Simulation summary

C replacing O, plus added H, near the interface of an amorphous Al2O3 layer on amorphous InGaZn4O7, 0.3 angstroms inside the Al2O3 (amorphous) from interface 1 by r2SCAN (remark: one site in one model; the passivant doesn't stay bonded at the defect; a nearby site is lower; a lower state of another sort isn't counted; includes a wider rearrangement of the stack; an unsure charge correction; the same calculation in HSE06 missed its lab check) => E_t − E_v (+7/+3), a-InGaZn4O7 1.02 eV